First-principles data

Crystal & Case & Method & Remark & Isotropic hyperfine parameter a for In-115 [MHz] & Smallest-magnitude principal value of the ¹¹⁵In hyperfine tensor [MHz] & ¹¹⁵In hyperfine interaction along the principal axis of second-strongest coupling [MHz] & Largest-magnitude principal value of the ¹¹⁵In hyperfine tensor [MHz] \\
\hline
amorphous indium zinc oxide with an atomic In:Zn ratio of 1:2 & In atom (neighbours O at 2.07, 2.08, 2.10 and 2.13 Å; nearest metal Zn at 3.12 Å; 2.37 Å from the defect) at an O vacancy with one H 2.4 Å away (charge 0; as H on metal; the missing O was bonded to 2 In and 1 Zn; the metals nearest to the vacant site are In at 1.8 Å, Zn at 1.8 Å, In at 2.4 Å, In at 3.1 Å and Zn at 3.7 Å) & HSE06 on r2SCAN geometries & not checked against measurements; a learned potential made the glass; this method's Ga and In couplings were 30 to 70% too small in two measured radicals; the isotropic part lacks core polarization; this form is never the stable one in HSE06 & 58.8 & 55.1 & 56.0 & 65.4 \\
InGaZnO4 (amorphous, low density, 5.53 g/cm³) & In atom (neighbours O at 2.12, 2.16, 2.24 and 2.42 Å; nearest metal Zn at 3.14 Å; 2.63 Å from the defect) with the most spin in its sphere at an O vacancy holding one H (charge 0; as H on metal; the missing O was bonded to 1 In, 1 Ga and 1 Zn; nearest metals Ga at 1.7 Å, Zn at 2.2 Å, In at 2.6 Å, Zn at 3.1 Å and Zn at 3.5 Å) & HSE06 on r2SCAN geometries & not checked against measurements; a learned potential made the glass; this method's Ga and In couplings were 30 to 70% too small in two measured radicals; the isotropic part lacks core polarization; this form is never the stable one in HSE06 & 6658 & 6564 & 6573 & 6836 \\